First-principles data

## AlN, substitutional magnesium impurity at the aluminum site paired with a substitutional carbon impurity at the nitrogen site, energetically preferred configuration in each charge state
DD-r2SCAN results
remark: the pair may not be bound; not checked against measurements
(-1/-2) CTL above the VBM: 3.68 eV
shift per unit pressure of the (-1/-2) defect level measured from the valence band edge, ET − EV: 6 meV/GPa
linear pressure coefficient of E_CBM − ε(-1/-2): 38 meV/GPa

## ZnO, substitutional ruthenium impurity at the zinc site
DD-RSH-CAM results
remark: less sure for a partly filled d or f shell; the host's gap may be too wide
(+3/+2) CTL above the VBM: 0.96 eV
(+3/+2) CTL below the CBM: 2.98 eV

## interstitial Ni in amorphous TiO2, ensemble mean over amorphous models, lowest-energy site in each
DD-PBE0 on r2SCAN geometries results
remark: not checked against measurements; a learned potential made the glass
(+3/+2) CTL above the VBM: 1.24 eV

## diamond cubic Si in Fd-3m, Ge on Si's site next to interstitial F, net spin 1 μB at charge 0 and 0 μB at charge -1, in a metastable form at charge -1
HSE06 hybrid DFT results
remark: one charge is never the lowest (negative U); it has rearranged away from the named sites; the pair isn't bound at some charges; one charge would lose its carrier to a band
acceptor ionization energy (0/-1): 1.18 eV
(0/-1) CTL below the CBM: -0.04 eV

## tellurobismuthite (Bi2Te3), substitutional silicon impurity at the tellurium site, at the 6c lattice site, which has 3 bismuth and 2 tellurium atoms as neighbours (mean distance 3.36 Å)
DD-RSH-CAM results
remark: spin-orbit coupling matters here, and is left out; a charge may not be stable; this method missed its lab check
(+4/0) CTL above the VBM: 0.20 eV
(+4/0) CTL below the CBM: 0.50 eV

## GaP, gallium monovacancy paired with a substitutional tellurium impurity at the phosphorus site, energetically preferred configuration in each charge state
r2SCAN meta-GGA results
remark: not checked against measurements
(-1/-2) CTL above the VBM: 0.64 eV
shift per unit pressure of the (-1/-2) defect level measured from the valence band edge, ET − EV: -9 meV/GPa
linear pressure coefficient of E_CBM − ε(-1/-2): -10 meV/GPa

## InP, substitutional bismuth impurity at the indium site, total magnetic moment 1 μB for q = +1 and 0 μB for q = 0
HISS results
remark: this method missed its lab check
(+1/0) CTL above the VBM: 0.95 eV
donor ionization energy (+1/0): 0.78 eV

## quartz (SiO2) in P3_221, no. 154, oxygen monovacancy paired with a substitutional magnesium impurity at the silicon site, total magnetic moment 0 μB for q = +2 and 1 μB for q = +1, metastable configuration at q = +1
HISS results
remark: it has rearranged away from the named sites; an unsure charge correction; this method missed its lab check
(+2/+1) CTL above the VBM: 2.47 eV
(+2/+1) CTL below the CBM: 6.51 eV

## ruthenium interstitial embedded in the layer of an unsupported 2H-WSe2 monolayer
dielectric-dependent range-separated hybrid r2SCAN results
remark: the same atoms are lower as another defect; such values missed their lab check
(+1/0) CTL above the VBM: 0.38 eV
donor ionization energy (+1/0): 2.19 eV
ε(+1/0) − E_vac: -5.38 eV
acceptor ionization energy (0/-1): 1.57 eV
(0/-1) CTL below the CBM: 1.00 eV
ε(0/-1) − E_vac: -4.19 eV

## orthorhombic Sb2Se3 in Pnma, interstitial W
G0W0@r2SCAN + r2SCAN+rVV10 relaxation energies results
remark: a lower state may be missing; spin-orbit coupling matters here, and is left out; less sure for a partly filled d or f shell; a charge may not be stable; an unsure finite-size correction; not converged with the cell's size; not checked against measurements
(+6/+5) CTL above the VBM: 0.28 eV

## cubic Sc2O3 in Ia-3, no. 206, titanium interstitial
HSE06 hybrid DFT results
remark: a lower state may be missing; less sure for a partly filled d or f shell; the host's gap may be too narrow; this method missed its lab check
(+1/0) CTL above the VBM: 5.07 eV
donor ionization energy (+1/0): 0.65 eV
acceptor ionization energy (0/-1): 5.46 eV
(0/-1) CTL below the CBM: 0.25 eV

## HfSiO4 in I41/amd, B on Si's site next to N on O's site, in its lowest form at each charge
r2SCAN meta-GGA results
remark: the pair may not be bound; not checked against measurements
(-1/-2) CTL above the VBM: 2.70 eV
shift per unit pressure of the (-1/-2) defect level measured from the valence band edge, ET − EV: 13 meV/GPa
linear pressure coefficient of E_CBM − ε(-1/-2): 11 meV/GPa